{"compound": "Rh3MnSc2", "space_group": "#164", "method": "DFT (r2SCAN)", "second-order elastic constant C11 [GPa]": 253, "second-order elastic constant C12 [GPa]": 111, "second-order elastic constant C13 [GPa]": 106, "second-order elastic constant C33 [GPa]": 260, "second-order elastic constant C44 [GPa]": 69.1, "second-order elastic constant C14 [GPa]": 2.0}
{"compound": "Y4GeTe2Se", "space_group": "#10", "method": "r2SCAN+rVV10", "second-order elastic constant C46 [GPa]": 22.0}
{"compound": "BeKCl3", "space_group": "#12", "method": "r2SCAN+rVV10", "second-order elastic constant C46 [GPa]": 0.8}
{"compound": "Al6IrSr", "space_group": "#123", "method": "DFT (r2SCAN)", "second-order elastic constant C11 [GPa]": 153, "second-order elastic constant C12 [GPa]": 42.5, "second-order elastic constant C13 [GPa]": 55.3, "second-order elastic constant C33 [GPa]": 142, "second-order elastic constant C44 [GPa]": 50.3, "second-order elastic constant C66 [GPa]": 44.7}
{"compound": "SrHfZrIr2", "space_group": "I-4m2", "method": "DFT (r2SCAN)", "second-order elastic constant C11 [GPa]": 152, "second-order elastic constant C12 [GPa]": 118, "second-order elastic constant C13 [GPa]": 90.7, "second-order elastic constant C33 [GPa]": 168, "second-order elastic constant C44 [GPa]": 31.9, "second-order elastic constant C66 [GPa]": 47.5}
{"compound": "VAlInF6", "space_group": "#149", "method": "r2SCAN+U", "second-order elastic constant C11 [GPa]": 83.6, "second-order elastic constant C12 [GPa]": 49.4, "second-order elastic constant C13 [GPa]": 26.2, "second-order elastic constant C33 [GPa]": 45.6, "second-order elastic constant C44 [GPa]": 10.1, "second-order elastic constant C15 [GPa]": 3.1}
{"compound": "VMg4N4", "space_group": "#2", "method": "DFT (r2SCAN)", "second-order elastic constant C44 [GPa]": 60.9, "second-order elastic constant C55 [GPa]": 74.5, "second-order elastic constant C66 [GPa]": 76.0, "second-order elastic constant C14 [GPa]": 2.1, "second-order elastic constant C15 [GPa]": -8.3, "second-order elastic constant C16 [GPa]": -12.3}
{"compound": "TaCsB2O6", "space_group": "#31", "method": "DFT (r2SCAN)", "second-order elastic constant C11 [GPa]": 188, "second-order elastic constant C12 [GPa]": 54.0, "second-order elastic constant C13 [GPa]": 65.8, "second-order elastic constant C22 [GPa]": 139, "second-order elastic constant C23 [GPa]": 49.8, "second-order elastic constant C33 [GPa]": 154}
{"compound": "Al7Ga2Y3", "space_group": "#65", "method": "DFT (r2SCAN)", "second-order elastic constant C11 [GPa]": 156, "second-order elastic constant C12 [GPa]": 50.3, "second-order elastic constant C13 [GPa]": 43.5, "second-order elastic constant C22 [GPa]": 136, "second-order elastic constant C23 [GPa]": 57.4, "second-order elastic constant C33 [GPa]": 127}
{"compound": "Zn4Au2La3", "space_group": "#12", "method": "DFT (r2SCAN)", "second-order elastic constant C11 [GPa]": 84.1, "second-order elastic constant C12 [GPa]": 60.1, "second-order elastic constant C13 [GPa]": 61.4, "second-order elastic constant C22 [GPa]": 124, "second-order elastic constant C23 [GPa]": 59.1, "second-order elastic constant C33 [GPa]": 81.9}
{"compound": "Gd2SiO5", "space_group": "#14", "method": "DFT (r2SCAN)", "second-order elastic constant C11 [GPa]": 217, "second-order elastic constant C12 [GPa]": 104, "second-order elastic constant C13 [GPa]": 107, "second-order elastic constant C22 [GPa]": 147, "second-order elastic constant C23 [GPa]": 125, "second-order elastic constant C33 [GPa]": 241}
{"compound": "Pt6SrB4", "space_group": "#164", "method": "DFT (r2SCAN)", "second-order elastic constant C11 [GPa]": 197, "second-order elastic constant C12 [GPa]": 180, "second-order elastic constant C13 [GPa]": 116, "second-order elastic constant C33 [GPa]": 450, "second-order elastic constant C44 [GPa]": 32.4, "second-order elastic constant C14 [GPa]": -1.8}
{"compound": "CaSiN2", "space_group": "#33", "method": "DFT (r2SCAN)", "second-order elastic constant C44 [GPa]": 116, "second-order elastic constant C55 [GPa]": 43.9, "second-order elastic constant C66 [GPa]": 120}
{"compound": "cotunnite-type ThO2", "method": "DFT (r2SCAN)", "second-order elastic constant C44 [GPa]": 42.5, "second-order elastic constant C55 [GPa]": 64.5, "second-order elastic constant C66 [GPa]": 89.4}
{"compound": "Sr3GeTe4", "space_group": "Pmn21", "method": "r2SCAN+rVV10", "second-order elastic constant C44 [GPa]": 11.4, "second-order elastic constant C55 [GPa]": 10.6, "second-order elastic constant C66 [GPa]": 11.2}
{"compound": "MgCuP2O7", "space_group": "#2", "method": "DFT (r2SCAN)", "second-order elastic constant C11 [GPa]": 212, "second-order elastic constant C12 [GPa]": 58.9, "second-order elastic constant C13 [GPa]": 31.4, "second-order elastic constant C22 [GPa]": 230, "second-order elastic constant C23 [GPa]": 22.5, "second-order elastic constant C33 [GPa]": 84.3}
{"compound": "Ag3MgLa4", "space_group": "#47", "method": "DFT (r2SCAN)", "second-order elastic constant C44 [GPa]": 9.0, "second-order elastic constant C55 [GPa]": 23.2, "second-order elastic constant C66 [GPa]": 27.3}
{"compound": "Zn4Pd3MgSr2", "space_group": "#115", "method": "DFT (r2SCAN)", "second-order elastic constant C11 [GPa]": 87.6, "second-order elastic constant C12 [GPa]": 44.2, "second-order elastic constant C13 [GPa]": 64.9, "second-order elastic constant C33 [GPa]": 89.7, "second-order elastic constant C44 [GPa]": 27.5, "second-order elastic constant C66 [GPa]": 19.7}
{"compound": "IrCo2", "space_group": "#63", "method": "DFT (r2SCAN)", "second-order elastic constant C11 [GPa]": 367, "second-order elastic constant C12 [GPa]": 212, "second-order elastic constant C13 [GPa]": 130, "second-order elastic constant C22 [GPa]": 378, "second-order elastic constant C23 [GPa]": 162, "second-order elastic constant C33 [GPa]": 434}
{"compound": "Zn2Au4Ca2Ba3", "space_group": "#164", "method": "DFT (r2SCAN)", "second-order elastic constant C11 [GPa]": 54.3, "second-order elastic constant C12 [GPa]": 36.7, "second-order elastic constant C13 [GPa]": 28.3, "second-order elastic constant C33 [GPa]": 40.8, "second-order elastic constant C44 [GPa]": 15.6, "second-order elastic constant C14 [GPa]": 0.6}
{"compound": "CoSn", "space_group": "Pnma", "method": "DFT (r2SCAN)", "second-order elastic constant C44 [GPa]": 64.1, "second-order elastic constant C55 [GPa]": 96.6, "second-order elastic constant C66 [GPa]": 108}
{"compound": "Mn2CoGa", "space_group": "Imm2", "method": "DFT (r2SCAN)", "second-order elastic constant C11 [GPa]": 167, "second-order elastic constant C12 [GPa]": 94.9, "second-order elastic constant C13 [GPa]": 99.2, "second-order elastic constant C22 [GPa]": 243, "second-order elastic constant C23 [GPa]": 6.1, "second-order elastic constant C33 [GPa]": 231}
{"compound": "Rh3VTi4", "space_group": "#139", "method": "DFT (r2SCAN)", "second-order elastic constant C11 [GPa]": 289, "second-order elastic constant C12 [GPa]": 167, "second-order elastic constant C13 [GPa]": 126, "second-order elastic constant C33 [GPa]": 339, "second-order elastic constant C44 [GPa]": 55.5, "second-order elastic constant C66 [GPa]": 88.4}
{"compound": "Zr2CuGe4", "space_group": "Cmcm", "method": "DFT (r2SCAN)", "second-order elastic constant C44 [GPa]": 89.9, "second-order elastic constant C55 [GPa]": 103, "second-order elastic constant C66 [GPa]": 90.2}